Calculated properties

A neutral Se-on-Te antisite defect (Se_Te) (site 1 of 2) in a sheet of Al8Te4SeS3 (supercell size: 32 atoms) was studied in DFT (PBEsol) (remark: doubtful), where its valence band maximum below the vacuum level equals 5.09 eV.